Computed values

According to DFT (PBEsol), a perovskite (SrZrO3)_8 cell with Mg occupying 1 and W occupying 1 of the Zr positions (space group P-1, lowest-energy configuration sampled, fully relaxed at zero pressure) (remark: not checked against measurements; its force constants are noisier than usual) has a minimum Γ-point optical phonon wavenumber (40-atom cell, without LO/TO splitting) of 66 cm-1 and a highest Γ-point optical phonon frequency (40-atom cell, without LO-TO splitting) of 818 cm-1. At the harmonic transition-state theory on rev-vdW-DF2 level, loss of one H atom from adsorbed AlHCl2 to the surface, forming AlCl2* and H*, on Al-terminated NiAl(100) (remark: this method missed its lab check on barriers) shows a log10(k1/s⁻¹), forward step, T = 200 °C of 9.0, a log10(k1/s⁻¹), forward step, T = 300 °C of 9.7, a log10(k1/s⁻¹), forward step, T = 400 °C of 10.2, a common logarithm of the rate constant of the back reaction in s⁻¹ per site, at 300 °C and unit coverages of 9.2 and a common logarithm of the reaction probability per molecule striking the surface from the gas at 300 °C of 0.0.